Calculated properties

According to PET-MAD-S 1.6 (machine-learned potential), C1 Si5 (I4̄m2) has an atomic volume of 16 Å^3/atom.
According to MACE-MPA-0 (machine-learned potential), Ti₂ZnN MAX phase (under uniaxial strain of -1.2% in the [11̄00] direction) has an atomic volume of 13 Å^3/atom.
At the PBEsol level, ScCo₄Zn intermetallic (F4̄3m) (under uniaxial strain of +4.5% in the [111] direction) shows an atomic volume of 13 Å^3/atom.
According to mBEEF, BaCaSn₂Te₄ (barium calcium tin telluride) (P2/m) has an atomic volume of 36 Å^3/atom.
According to GFN1-xTB (tight binding), Al5 As5 In1 P1 (Pmm2) (4 GPa) has an atomic volume of 21 Å^3/atom.
At the SOGGA level, ZrCuGe (zirconium copper germanide) (P6₃/mmc) shows an atomic volume of 16 Å^3/atom.
At the PET-MAD-S 1.6 (machine-learned potential) level, Ta₂WNb₃ intermetallic (Amm2) shows an atomic volume of 18 Å^3/atom.
At the vdW-DF3-opt2 level, CsKNaP (cesium potassium sodium phosphide) (P3̄m1) (remark: doubtful: it relaxed to a cell whose proportions differ from the given one's by over 8%) shows an atomic volume of 34 Å^3/atom.
According to r2SCAN, As1 Pd1 Sb1 (Pmn2₁) (-0.8% (001) biaxial strain) has an atomic volume of 21 Å^3/atom.
At the HSE06 level, K₂Li₄BiSb (potassium lithium bismuth antimonide) (Pmm2) shows an atomic volume of 28 Å^3/atom.
At the r2SCAN level, Fe₃RuGa₁₂ intermetallic (Amm2) shows an atomic volume of 16 Å^3/atom.
At the PET-OMAD-S (machine-learned potential) level, Ca3Cd2Cu2As4 (P-3m1) shows an atomic volume of 21 Å^3/atom.